LaZn4 [Cmcm, #63], neutral zinc vacancy defect (site 3 of 3), 30-atom cell / BEEF-vdW / DOS within ~0.4 eV of E_F 0.675 states/eV per atom
AgAu7Hf [Fmm2, #42] / PBEsol / DOS within ~0.4 eV of E_F 0.476 states/eV per atom
Ag2PdSn [P-6m2], Cd substituting for Pd, 1 in 9 / r²SCAN (remark: doubtful) / DOS within ~0.4 eV of E_F 0.427 states/eV per atom
AlFe2Mo [Fm-3m, #225] / LDA (remark: not the ground state) / DOS within ~0.4 eV of E_F 1.014 states/eV per atom / spin polarization near the Fermi level 34.21 % / largest local spin magnetic moment μ_spin 0.409 μ_B
Al4As2NP [Pmm2, #25] / vdW-DF3-opt2 / DOS within ~0.4 eV of E_F 0.044 states/eV per atom
MgLa12Al3 [P4/mmm] / r²SCAN+SOC / DOS within ~0.4 eV of E_F 1.186 states/eV per atom
BiPt9Sn2 [P4/mmm, #123] / rev-vdW-DF2 / DOS within ~0.4 eV of E_F 0.514 states/eV per atom
Al12W [Im-3, #204], iridium substitutional on tungsten, 1 in 4 / PBEsol (remark: doubtful) / DOS within ~0.4 eV of E_F 0.297 states/eV per atom
In4Cu4Bi3Sb [P-43m] / PBEsol (remark: doubtful) / DOS within ~0.4 eV of E_F 0.508 states/eV per atom
Hf5In3 [Cmmm, #65], neutral indium vacancy defect (next to 8 Hf and 4 In), 32-atom cell / PBEsol / DOS within ~0.4 eV of E_F 0.821 states/eV per atom
Au5InY4 [P4/mmm, #123] / r²SCAN / DOS within ~0.4 eV of E_F 0.540 states/eV per atom
CaY3Zr2N6 [C2/m] / r²SCAN / DOS within ~0.4 eV of E_F 0.141 states/eV per atom